DFT results

Q: What does PBE0-D3(BJ)//ωB97X-D3(BJ) give for gas-phase dissociative electron capture by [GeF$_4$(py)] producing F⁻ and neutral [GeF$_3$(py)] (py: pyridine) (remark: not checked against measurements)?
A: The thermochemical threshold energy at 0 K is 1.97 eV.

Q: What does CCSD(T)//ωB97X-D3(BJ) give for the gas-phase ion-pair formation e⁻ + AlCl2(NMe2) → AlCl2⁻ + NMe2⁺ + e⁻ (remark: not checked against measurements; a ground state's spin is unsure; the ion is taken intact, though it has a lower isomer)?
A: The thermochemical threshold energy at 0 K is 10.67 eV.

Q: What does B2GP-PLYP-D3(BJ)//ωB97X-D3(BJ) give for the gas-phase dissociative ionization e⁻ + ZrCl3(NHMe) → ZrCl3⁺ + NHMe + 2 e⁻ (remark: not checked against measurements)?
A: The thermochemical threshold energy at 0 K is 11.95 eV.

Task: estimate the CCSD(T)//ωB97X-D3(BJ) result for the gas-phase dissociative electron attachment e⁻ + TiF2(NMe2) → TiF2⁻ + NMe2 (remark: not checked against measurements).
Answer: thermochemical threshold energy at 0 K 2.81 eV

Q: What does r2SCAN-D4//ωB97X-D3(BJ) give for the gas-phase dissociative electron attachment e⁻ + HfCpMe3 → HfCpMe2⁻ + CH3 (remark: not checked against measurements)?
A: The thermochemical threshold energy at 0 K is 2.92 eV.

Task: estimate the B2GP-PLYP-D3(BJ)//ωB97X-D3(BJ) result for the gas-phase ion-pair formation e⁻ + MoOCl(OEt) → MoCl(OEt)⁺ + O⁻ + e⁻ (remark: not checked against measurements).
Answer: thermochemical threshold energy at 0 K 12.74 eV

Q: What does PBE0-D3(BJ)//ωB97X-D3(BJ) give for the gas-phase dissociative electron attachment e⁻ + GaCl(OMe) → GaCl + OCH3⁻ (remark: not checked against measurements)?
A: The thermochemical threshold energy at 0 K is 0.01 eV.

Q: What does CCSD(T)//ωB97X-D3(BJ) give for the gas-phase dissociative ionization e⁻ + GeMe2I → GeMe2 + I⁺ + 2 e⁻ (remark: not checked against measurements; a structure keeps a stray imaginary mode)?
A: The thermochemical threshold energy at 0 K is 12.09 eV.